First-principles data

[HSE06 ΔSCF on r²SCAN geometries] 4H-SiC, O-O pair (O_C–O_C), 4H polytype, charge 0, on the C site with 4 Si at 1.88 to 1.90 Å, atom: Si with 1 O at 1.67 Å, 2 C at 1.87 to 1.89 Å and 1 Si at 2.33 Å, 1.6 Å from the defect (remark: such values missed their lab check; the frozen core may make Si's shifts 10 to 20% too large): Si 2p core-level shift relative to the same site in the perfect crystal = -0.40 eV, Si 2p XPS chemical shift vs. the mean of all silicon sites in the defect-free crystal = -0.42 eV
[vdW-DF2] WOCl4 adsorbed on bare Ru(0001), coverage 0.99 per nm², reacted: split into WOCl3 (on Ru) and Cl (on Ru), 1 W-Cl bond opened: length of the shortest adsorbate-to-surface W-Ru bond = 2.45 Å
[r²SCAN+rVV10] Si(001)-(2×1):H surface with SB steps of the rebonded type, bare only at the reaction site, reaction Cl* + H* → HCl(g) (recombinative desorption) at the two atoms of the upper terrace's last dimer (Si-Cl and Si-H), surface supercell of 4.73 nm² (remark: not checked against measurements; a bare dimer is flat rather than buckled in some state): E_rxn to fully separated products = 2.94 eV, surface reaction energy excluding product desorption = 2.69 eV, product desorption energy = 0.25 eV
[r²SCAN+rVV10] MeOH adsorbed on amorphous SiO2 with 4.1 OH per nm², 0.69 intact molecules per nm² (remark: one small patch, and a learned potential made the glass; the surface is metastable, as it has a lower form): deformation energy of the surface = 0.09 eV, adsorbate preparation energy = 0.01 eV, adsorbate-surface interaction energy E_int at the adsorbed geometry = -0.99 eV, nonlocal correlation contribution to the adsorption energy (dispersion) = -0.17 eV, change in zero-point vibrational energy on adsorption = 0.07 eV, harmonic wavenumber of the highest-frequency adsorbate mode = 3610 cm⁻¹